{"formula": "CuAu-ordered AlGaAs2", "case": "As-site O, in the growth regime where the defect forms most readily", "xc": "r2SCAN with HSE06 band edges", "defect formation energy at mid-gap [eV]": 2.79}
{"formula": "PbFCl-type NdOCl", "case": "Nd-site Mg, in the growth regime where the defect forms most readily", "xc": "r2SCAN with HSE06 band edges", "remark": "further charges may be stable", "defect formation energy at mid-gap [eV]": 0.50}
{"formula": "HfLiRbS3", "sg": "Cmcm", "case": "antisite Li on the Rb sublattice, in the growth regime where the defect forms most readily", "xc": "r2SCAN with HSE06 band edges", "defect formation energy at mid-gap [eV]": 0.75}
{"formula": "Cd2SO6H2", "sg": "C2/c", "case": "interstitial Li, in the growth regime where the defect forms most readily", "xc": "r2SCAN with HSE06 band edges", "remark": "further charges may be stable", "defect formation energy at mid-gap [eV]": 0.46}